Computed values

cubic Ta6AlGe [No. 200]
functional: r2SCAN
ΔH_f: -0.18 eV/atom

rhombohedral CaSb2SnO6 [No. 146]
functional: HLE16
remark: doubtful
hole eff. mass (directional harmonic avg.): 6.009 m_0